Calculated properties

| formula | space group | case | lab value | method | calculated energy gap [eV] |
|---|---|---|---|---|---|
| Nb4Ni5Sn5 | #82 | - | - | hybrid DFT (HSE06) | 0.68 |
| CdI2-type vanadium diiodide | - | - | - | r2SCAN+rVV10 | 2.16 |
| wolframite InTaO4 | P2/c | start: r²SCAN | - | GW (G0W0 from r2SCAN) | 5.73 |
| Ba2Zn(PO4)2 | #164 | - | - | hybrid DFT (HSE06) | 6.29 |
| BiCd2O2(AsO4) | Cmc21 | - | - | hybrid DFT (HSE06) | 3.70 |
| Dion–Jacobson layered perovskite CsBa2Ta3O10 | - | - | - | hybrid DFT (HSE06) | 3.41 |
| ScNiCu | Imma | - | - | DFT (r2SCAN) | 0.00 |
| CaFe2O4-type BaLa2O4 | - | start: r²SCAN | - | GW (G0W0 from r2SCAN) | 5.02 |
| Mg2HgS3 | #43 | - | - | G0W0 with spin-orbit coupling | 3.24 |
| Zr2Ge | #140 | - | - | DFT (r2SCAN) | 0.00 |
| Zn2AsN3 | #36 | - | - | hybrid DFT (HSE06) | 3.03 |
| AgAlGeSe4 | #82 | - | AgAlGeSe4 (phase not stated): optical gap = 2.02 eV (298 K) | DD-r2SCANH with spin-orbit coupling | 2.63 |